Calculated properties

ωB97M-V//r²SCAN+rVV10 predicts that the reaction [C4H7O2]* + HfCl4 → Cl* + [C4H7O2]HfCl3* at a full inhibitor layer of butanoic acid (bound by nPrCOOH + OH* → C4H7O2* + H2O; 5.0 per nm²) on a-HfO2 (6.7 OH/nm²) (1.19 nm² of surface per supercell) (remark: not checked against measurements; in the adsorbed product the ligand only bridges to the surface; one patch of a glass that a learned potential made) has an E(adsorbed products) − E(separated reactants) of -0.43 eV.
optB88-vdW//r²SCAN+rVV10 predicts that the reaction [C4H9S]* + GaMe3 → Me* + [C4H9S]GaMe2 (GaMe3 = trimethylgallium) at a full inhibitor layer of butanethiol (bound by BuSH → C4H9S* + ½ H2; 5.6 per nm²), less one molecule per cell, on clean (100) surface of TiN (1.78 nm² of surface per supercell) (remark: not checked against measurements; in the adsorbed product the ligand only bridges to the surface; the reference layer relaxed to a lower form) has an E(adsorbed products) − E(separated reactants) of 0.21 eV.
ωB97M-V//r²SCAN+rVV10 gives the reaction RuCp2 → Ru(C5H5)* + C5H5* (opening one of the surface's Si-O bonds; RuCp2 = bis(cyclopentadienyl)ruthenium) on amorphous SiO2 with 4.1 F per nm² (1.45 nm² cell) (remark: not checked against measurements; one patch of a glass that a learned potential made; the slab has a lower form) an E(adsorbed products) − E(separated reactants) of 2.62 eV.
optB88-vdW//r²SCAN+rVV10 predicts that the reaction RuO4 → RuO4* (between the inhibitors) at a full inhibitor layer of 1-hexyne (bound by BuCCH → C6H9* + ½ H2; 6.3 per nm²), less one molecule per cell, on clean (0001) surface of ruthenium (1.57 nm² of surface per supercell) (remark: not checked against measurements) has an E(adsorbed products) − E(separated reactants) of -1.90 eV.